Computed values

Task: estimate the PBEsol on HSE06 geometries result for the complex formed by a Cd atom occupying a Ga lattice site and a Mn atom occupying a Ga lattice site in hexagonal GaN (charge 0, spin 3/2, about Cs symmetry, nucleus: Ga with 4 N at 1.89 to 2.01 Å, 3.24 Å from the atom with the most spin, mean of 2 alike) (remark: the isotropic part lacks core polarization).
Answer: isotropic ⁶⁹Ga hyperfine coupling a 28.7 MHz and axial ⁶⁹Ga hyperfine coupling b (A∥ = a + 2b) 1.82 MHz